Computed values

[PET-OMat-S (machine-learned potential)] PbSi2C3 in P63mc: formation energy = 0.54 eV/atom
[AM05] ordered PbS0.5Se0.5 in P4/mmm: formation energy = -0.61 eV/atom
[r2SCAN+rVV10] PbSnCl4 in R-3m: hole effective mass m_h* harmonically averaged over directions = 2.208 m_0
[DFT (PBEsol)] AgCuO in Cmme: computed band gap = 0.27 eV
[DFT (PBEsol)] α-Ta2C in P-3m1: electronic DOS g(E_F) = 0.232 states/eV per atom, mean Fermi speed = 4.187 10⁵ m/s
[DFT (PBEsol)] TiCrCo4 in F-43m, under biaxial strain of -2.25% in the (001) plane, other dimensions fixed: density of states within about 0.2 eV of the Fermi energy = 1.476 states/eV per atom, spin polarisation in the vicinity of the Fermi level = -12.48 %, highest spin moment of any atom = 2.373 μB
[DFT (PBE)] CoNiGeSi in P21, +1% biaxial strain in the (001) plane: density of states within about 0.2 eV of the Fermi energy = 0.457 states/eV per atom
[optB88-vdW] MoSTe in R3m, -0.8% isotropic strain within the (0001) plane: volume per atom = 21.9 A^3/atom